DFT results

otherwise hydrogen-covered (0001) face of 4H-SiC with bilayer steps, reaction F* + H* → HF(g) (recombinative desorption) at an atom of a step's edge and the lower terrace's nearest (C-F and Si-H), 2.62 nm² cell by r2SCAN+rVV10 => ΔE_ZPE of activation -0.16 eV, zero-point vibrational energy (ZPVE) correction to the reaction energy for forming the separated products -0.07 eV